## Zn2AsP (P212121)
r2SCAN+rVV10 results
shear modulus: 50 GPa
Young's modulus: 125 GPa

## Ca9FeO10 (C2/m)
r2SCAN+U results
shear modulus: 79 GPa
Young's modulus: 195 GPa

## Sn₃AsTe₂ (P-3m1)
r2SCAN+rVV10 results
shear modulus: 27 GPa
Young's modulus: 70 GPa

## WCo2 (I4/mmm)
DFT-r2SCAN results
shear modulus: 100 GPa
Young's modulus: 266 GPa

## As₂Se₃ (R-3m)
r2SCAN+rVV10 results
shear modulus: 26 GPa
Young's modulus: 64 GPa
experimental value: As2Se3 (amorphous): shear modulus = 7 GPa (solid-like (unrelaxed) modulus of the glass); As2Se3 (amorphous, glass): Young's modulus = 18.3 GPa

## Cu₆PdMn (Fm-3m)
DFT-r2SCAN results
shear modulus: 51 GPa
Young's modulus: 137 GPa

## CsCu3O2 (P-3m1)
DFT-r2SCAN results
shear modulus: 10 GPa
Young's modulus: 26 GPa

## In₂AgAsS₂ (Cmc2₁)
DFT-r2SCAN results
shear modulus: 19 GPa
Young's modulus: 51 GPa

## FeNaPO₄ (Pna2₁)
r2SCAN+U results
shear modulus: 16 GPa
Young's modulus: 44 GPa

## Zr₃Lu₄O₁₂ (P-1)
DFT-r2SCAN results
shear modulus: 82 GPa
Young's modulus: 212 GPa

## B₉C₂N₉ (R3m)
DFT-r2SCAN results
shear modulus: 413 GPa
Young's modulus: 920 GPa

## MoBe₃N₄ (Pmn2₁)
DFT-r2SCAN results
shear modulus: 113 GPa
Young's modulus: 283 GPa

## InCu₂O₄ (R-3m)
DFT-r2SCAN results
shear modulus: 48 GPa
Young's modulus: 131 GPa

## ZrSrTe₂ (P6₃/mmc)
r2SCAN+rVV10 results
shear modulus: 37 GPa
Young's modulus: 92 GPa

## MgGe₂B₁₂ (C2/m)
r2SCAN+rVV10 results
shear modulus: 140 GPa
Young's modulus: 329 GPa

## SnK₂Te₅ (I4/mcm)
DFT-r2SCAN results
shear modulus: 11 GPa
Young's modulus: 27 GPa

## Be₃Pd₂B (R-3m)
DFT (LDA) results
shear modulus: 70 GPa
Young's modulus: 189 GPa

## Ag₂MgSb (I4/mmm)
DFT-r2SCAN results
shear modulus: 13 GPa
Young's modulus: 36 GPa

## ordered In₀.₂₅Ga₀.₇₅Se (P6₃mc)
r2SCAN+rVV10 results
shear modulus: 18 GPa
Young's modulus: 46 GPa

## Ni₂Nb₇Sc (P4/mmm)
DFT-r2SCAN results
shear modulus: 32 GPa
Young's modulus: 90 GPa

## Zr2Be2C3 (R-3m)
DFT-r2SCAN results
shear modulus: 188 GPa
Young's modulus: 440 GPa

## CsMgF3 (Pm-3m)
DFT-r2SCAN results
shear modulus: 43 GPa
Young's modulus: 107 GPa

## VHf₅C₆ (C2/m)
DFT-r2SCAN results
shear modulus: 195 GPa
Young's modulus: 465 GPa

## Hf₆Li₂CON₆ (Fm-3m)
DFT-r2SCAN results
shear modulus: 181 GPa
Young's modulus: 436 GPa